Compound	Symmetry	System	measured	Functional	Remark	Result
ThAu2Al2	P4/nmm	(112) face	-	DFT (r2SCAN)	on (112), with the saddle 0.26 eV below the gas	energy barrier for dissociating gaseous NH3 on the surface (r²SCAN) 0.00 eV
KTiTaO5	Pnma	-	-	DFT (r2SCAN)	-	density 4.89 g/cm³; formation energy with respect to competing phases 44 meV/atom; cohesive energy 6.50 eV per atom
GdCd5AlSn5Sb3As9	P1	-	-	HSEsol	-	cell volume per atom 28.4 Å^3/atom
Sc2Hf3MoN6	C2/m	(10-1) face	-	DFT (r2SCAN)	-	ionization potential 2.24 eV
CuAuGa2O4	P-6m2	-	-	DFT (r2SCAN)	-	B0 177 GPa
UV2O8	Pnma	-	-	DFT (r2SCAN)	-	net spin moment 0.00 μB/atom
HfTaB4	P6/mmm	-	-	DFT (r2SCAN)	-	net spin moment 0.00 μB/atom
LuAgI4	P2/c	-	-	hybrid DFT (HSE06)	-	cell volume per atom 44.7 Å^3/atom
Ta3NbS6	P6322	-	-	r2SCAN+rVV10	-	maximum local moment m_max 1.10 μB; magnetisation μ0M 0.00 T; magnetic energy difference ΔE = E_other − EFM (lowest-energy other order) -20 meV per magnetic atom
Zn3Al6SiP4Se8	I-4	-	-	hybrid DFT (HSE06)	-	calculated electronic band gap 2.41 eV
NdNi4In	F-43m	-	-	DFT (r2SCAN)	-	heat of formation -0.29 eV per atom
AcGe2	P6/mmm	-	-	r2SCAN+rVV10	-	G 15 GPa; Young's modulus 42 GPa
NiCuGeAs	R-3m	-	-	r2SCAN+rVV10	-	cell volume per atom 15.0 Å^3/atom
Ni2SnRe2TeO14	P3	-	-	r2SCAN+U+rVV10	-	heat of formation -1.56 eV per atom
Hf6N2Po	C2221	-	-	DFT-PBEsol	-	net spin moment 0.00 μB/atom
Ca2MnZr3O9	P-3	-	-	DFT (r2SCAN)	-	heat of formation -3.36 eV per atom
Na2SiTeSe2	Cmc21	-	-	DFT (r2SCAN)	-	heat of formation -0.85 eV per atom
Lu2Sn2S5	P-3m1	-	-	HSE06+D3	-	calculated electronic band gap 0.89 eV
CaTi4Mo4Sn3B12	P-3m1	-	-	DFT-PBEsol	-	calculated electronic band gap 0.00 eV
rutile GeO2	P42/mnm	-	band gap 4.68 eV (rutile)	an optimally tuned hybrid with spin-orbit coupling	-	calculated electronic band gap 4.66 eV
InTa3Si6N12	P-62m	-	-	r2SCAN+rVV10	-	B0 118 GPa
GaAl3N4	Cm	V_Ga[0], Ga-rich	-	DFT (r2SCAN)	-	energy of formation 7.53 eV
BiCuO2	P21/m	-	-	r2SCAN, over all directions	-	CBM effective mass 0.45 mₑ
PbMn8Si15O40	P-1	-	-	r2SCAN+U	the magnetic order is undecided	maximum local moment m_max 4.19 μB; magnetisation μ0M 0.00 T; magnetic energy difference ΔE = E_other − EFM (lowest-energy other order) -2.7 meV per magnetic atom
K13Ga19S32	P1	-	-	r2SCAN+rVV10	-	density 3.06 g/cm³; formation energy with respect to competing phases 45 meV/atom; cohesive energy 3.74 eV per atom
Bi2Sb2TeSe5	P2/m	-	-	r2SCAN+rVV10	-	G 20 GPa; Young's modulus 50 GPa
Be3ReO2(OH)N2	Pm	gap: HSE06, wavelength: 589, thickness: 500	-	an independent-particle absorption spectrum (r2SCAN+rVV10, shifted to HSE06's gap)	-	calculated absorption onset relative to the band gap 1.08 eV; index of refraction n for 589 nm light 2.54; birefringence at 589 nm 0.457
ThBi	P4/nmm	-	-	optB86b-vdW	-	heat of formation -0.58 eV per atom
HfTi2O6	P321	-	-	r2SCAN+rVV10	-	B0 226 GPa
Bi2GeMoO8	P21/m	-	-	DFT (r2SCAN)	-	density 6.25 g/cm³; formation energy with respect to competing phases 41 meV/atom; cohesive energy 4.79 eV per atom
CuBe2AlO4	P-3m1	(11-20) surface	-	DFT (r2SCAN)	-	surface energy γ 1.51 J/m2
LaRuSi2	Cmcm	-	-	DFT (r2SCAN)	-	heat of formation -0.88 eV per atom